* low-density amorphous SiO2 network, one Xe atom, site of lowest insertion energy in one supercell, nearest atom of the unperturbed glass 3.7 Å from its center, tightest contact Xe–O 3.71 Å, thermal motion neglected: r²SCAN+rVV10 (remark: the glass is a bond-switching model) harmonic vibrational frequency of the guest's highest mode with the glass atoms frozen 30 1/cm, harmonic wavenumber ν̃ of the 2nd highest guest mode in a rigid glass matrix 20 1/cm
* Al at the Rh(111)/TiN(111) coincidence interface with Ti-terminated TiN, one solute atom per 1.00 nm², with TiN strained -0.4% and -0.4% to fit a 16:13 surface-cell match at 13.9° rotation: r2SCAN (remark: this method missed its lab check; an idealized interface, with no sites tried inside the TiN; the conductor would break within itself first) free-surface minus interface segregation energy per solute atom (Rice-Wang, negative = embrittling), with the solute on the TiN fracture surface 2.00 eV, change in interfacial work of separation ΔW_sep per area, solute on the TiN side after fracture 0.32 J/m^2
* c-boron monoarsenide, interstitial P diffusion, path: the lowest for long-range travel, charge -1: HSE06 (remark: not checked against measurements) lowest principal value of the migration dipole tensor, P_saddle − ⟨P_ground⟩ with the ground state averaged over its orientations (positive when it dilates the lattice) -11.9 eV, intermediate principal value of the saddle-point elastic dipole tensor relative to the orientation-averaged ground state (positive = expansive) 0.8 eV, maximum eigenvalue of the elastic dipole difference P_saddle − ⟨P_gs⟩, with ⟨ ⟩ the average over orientations (positive = expansive) 15.4 eV
* β-ZrF4(100), reaction Zr(C2H5)3* + F* → Zr vacancy + ZrF(C2H5)3(g) at a top Zr atom (originally bonded to 6 F), 1.54 nm² cell: r²SCAN+rVV10 (remark: not checked against measurements) energy required for desorption of the etch product 2.46 eV
* IGZO (space group R3m, rhombohedral), Al incorporated on the In sublattice, ordered model, q = 0, defect density 1e20 cm⁻³, orientational average: HSE06 (partly with r²SCAN force constants) + T-matrix and Boltzmann transport (remark: the same calculation in r2SCAN missed its lab check; the real, disordered material conducts heat much less well; probably a little high, from the phonon mesh) lattice thermal conductivity suppression (1 − κ_L/κ_L,0) at room temperature 7.5 %, added lattice thermal resistivity Δ(1/κ_L) at room temperature 3.2 m K/kW
* cobalt monoaluminide (space group Pm-3m, cubic), suspended (111)-oriented film, 0.41 nm in thickness,, 5-layer slab, Al-terminated on both sides: RPBE on rescaled PBEsol geometries (remark: not checked against measurements) excess energy with respect to bulk at 0 K with metallic aluminum as the reference for surplus atoms 0.626 eV/atom, 0 K surface excess energy per nominal area with a metallic Al reservoir for off-stoichiometric atoms 1.75 J/m^2
* gaseous GeMe3(vinyl), name: trimethyl(vinyl)germane: r²SCAN-D4//ωB97X-D3(BJ) (remark: not checked against measurements) vertical ionization potential 9.09 eV, adiabatic ionisation potential (AIP) 8.64 eV
* gas-phase DI process e⁻ + RhF(OH) → 2e⁻ + RhF⁺ + OH: CCSD(T)//ωB97X-D3(BJ) (remark: not checked against measurements) thermochemical threshold E_th(0 K) 12.61 eV
* wurtzite AlN with Zr on 6.25% of the cation sites and compensating vacancies on 2.08% of the cation sites, (0001) film at +1% biaxial strain, one quasi-random Al44Zr3N48 cell: LDA (remark: not checked against measurements) static dielectric constant perpendicular to c at fixed strain 8.84, static relative permittivity ε_r along c at constant strain 12.48
* hydrogenated amorphous carbon with 36 atomic percent hydrogen (simulated as C96H54), one NO molecule: transition-state theory on PBE0-D3(BJ) on r²SCAN+rVV10 geometries (remark: not checked against measurements; the glass is a bond-switching model; the search can miss sites where the gas takes an electron or reacts; uncertain by an order of magnitude or more; a real film may be far more permeable; in some cells a lower path may be missing, or the barrier is only a lower bound for its path, or the gas reacts beyond the saddle) median log10 gas permeability over 5 cells (mol·m⁻¹·s⁻¹·Pa⁻¹, dilute limit, 200 °C) -30.8, median log10 gas permeability over 5 cells (mol·m⁻¹·s⁻¹·Pa⁻¹, dilute limit, 400 °C) -26.2
* fluorine adatom on the (211) surface of iridium: rev-vdW-DF2 (remark: this method missed its lab check on binding energies) G_ads (harmonic), 10 Pa, 200 °C -3.25 eV, G_ads (harmonic), 10 Pa, 300 °C -3.04 eV, G_ads (harmonic), 10 Pa, 400 °C -2.84 eV
* one excess Cu atom in amorphous carbon hydrogenated to 36 at.% H, defect charge 0, ensemble average over cells: r2SCAN (remark: not checked against measurements; the glass is a bond-switching model) overall barrier to travel 10 Å from the most stable position 1.90 eV
* hydroxylated α-Al2O3(0001), with 15.3 bridging OH per nm², reaction O-AlMe2* + H2O → O-AlMe(OH)* + CH4 (co-reactant's ligand exchange; following O-H* + AlMe3 → O-AlMe2* + CH4; the grafted Al is bonded to one O and one OH of the surface), 1.37 nm² cell: transition-state theory on ωB97M-V//r²SCAN+rVV10 (remark: r2SCAN+rVV10 missed its lab check on barriers) common logarithm of the rate constant in s⁻¹ for the adsorbed reactant to cross the barrier at 300 °C 6.8, common logarithm of the rate constant in s⁻¹ for the adsorbed reactant to cross the barrier at 400 °C 7.5
* Li (single atom) / free-standing pristine 1L 1T-PtS2: rev-vdW-DF2 on r²SCAN+rVV10 geometries (remark: not checked against measurements) barrier to cross the sheet from its landing position 2.54 eV
* dissociation of adsorbed SiO into adsorbed O and Si on Ru(10-15): rev-vdW-DF2 (remark: this method missed its lab check; the saddle has no imaginary mode on a rigid slab) E_a from the adsorbed reactant 1.08 eV, transition-state energy relative to the gas-phase reactant -3.10 eV
* a-Si3N4 with an areal density of 4.3 per nm² for NH2 and 4.3 per nm² for NH, reaction [C2H2O2]H* + RuO4 → [C2H2O2]ORuO2(OH)* at a full inhibitor layer of acetic acid (bound by AcOH + NH2* → C2H3O2* + NH3; 4.3 per nm²), less one molecule per cell,, surface cell area 1.16 nm²: optB88-vdW//r²SCAN+rVV10 (remark: not checked against measurements; its edge-sharing tetrahedra may be unusually reactive; one patch of a glass that a learned potential made; the slab has a lower form) saddle-point energy relative to the isolated reactants 0.62 eV, ΔE‡ (from the adsorbed state) 1.37 eV, ΔE, separated reactants → adsorbed products -0.79 eV
* HBr adsorbed on hydroxylated β-Ga2O3(010) with 5.8 terminal OH and 5.8 bridging OH per nm², coverage 0.73 per nm², reacted: split into Br (on Ga) and H (on O), 1 Br-H bond opened: RPBE-D3//r²SCAN+rVV10 (remark: not checked against measurements; other products may be lower) reactive adsorption energy relative to the gas-phase molecule (negative = exothermic) -1.38 eV
* the reaction Mo(CH2CHCH2)Cp(CO)2* → Mo(CH2CHCH2)Cp(CO)* + CO* on Mo(110) precovered with 4.6 O per nm², 1.75 nm² cell: harmonic transition-state theory on rev-vdW-DF2 (remark: this method missed its lab check on clean surfaces' barriers; may be too fast, as any rise to the separated fragments isn't counted) log10 of the forward rate constant in s⁻¹ at 200 °C 10.6, log10 of the forward rate constant in s⁻¹ at 300 °C 11.0, log10 of the forward rate constant in s⁻¹ at 400 °C 11.3, log10 of the probability of reaction per impinging gas molecule at 300 °C, provided the layer does not block it 0.0
* C at the Σ7 (111) twist grain boundary in fcc Cu, interstitial, 2.58 solute atoms/nm²: r2SCAN (remark: the solute changed the boundary's structure) shortest C-Cu contact 1.94 Å, Bader charge q_B of the C impurity -0.97 e, increase in normal expansion over the pure, solute-free grain boundary 0.10 Å
* plasma-free, thermal ALD of MnP-type RhSi on its own Si-terminated (011) face (indexed with b < a < c), dosing RhCl3, next SiH4 and finally H2, doses: 10 Pa for 2 s then 100 Pa for 10 s then 100 Pa for 10 s, with 5 s purges: a mean-field microkinetic model on r²SCAN+rVV10//rev-vdW-DF2 (worse than guessing on published processes) (remark: this model missed its lab check; growth from the precursor alone may be false; some by-products' volatility is assumed; saturation is unsure, as dense layers rebuild the surface; self-limited growth, off the film's composition) net per-cycle Rh growth at 100 °C 2.6 atoms/nm², net per-cycle Si growth at 100 °C 0.22 atoms/nm²
* a free-standing (001) film of 10 cation layers cut from rutile (P42/mnm) TiO2, 2×2 cell, with 4 HCl taken up on each face per 84 Å² cell: r²SCAN+rVV10 (remark: not checked against measurements) CN_eff (cation layer 1 from the surface, two-face average) 4.7, CN_eff (cation layer 2 from the surface, two-face average) 5.4, CN_eff (cation layer 3 from the surface, two-face average) 5.6, CN_eff (cation layer 4 from the surface, two-face average) 5.8, CN_eff (cation layer 5 from the surface, two-face average) 5.8
* the gas-phase dissociation TiCl3(NH3) → TiCl2(NH3) + Cl: B2GP-PLYP-D3(BJ)//ωB97X-D3(BJ) (remark: not checked against measurements) bond dissociation energy at 0 K 4.50 eV
* H/Si(100)-(2×1) with H-Si-Si-H dimers, etch step (*Si)SiBr3 + HBr(g) → *SiH + SiBr4(g) (HBr breaking the last Si-Si back bond; once the site has reacted with 2 HBr), cell area 1.18 nm²: HSE06-D3(BJ)//r²SCAN+rVV10 (remark: r2SCAN+rVV10 missed its lab check on barriers; a lower path may exist; may include the relief of strain in an etched pit) activation energy of the reverse reaction starting from the adsorbed products 2.78 eV
* gaseous CoCl2(NMe3), name: dichloro(trimethylamine)cobalt: binary-encounter-Bethe (BEB) theory on Hartree-Fock orbitals with an ωB97M-V threshold (remark: not checked against measurements; Hartree-Fock's electronic state may differ from DFT's) maximum total EI cross section 18.7 Å², electron ionization (EI) cross-section peak energy 78 eV